Simulation summary

1. extra H atom at an interstitial site near the amorphous Al2O3/amorphous InGa3Zn2O8 interface, site in a-Al2O3 at 1.9 Å from interface no. 1, bound to 1 O in the +1 state and to 1 Ga in the -1 state: r2SCAN (remark: one site in one model; one charge is only metastable; its depth differs with its charge; the same calculation in HSE06 missed its lab check) thermodynamic charge-state transition energy (+1/-1) measured from the valence band top of amorphous InGa3Zn2O8 2.58 eV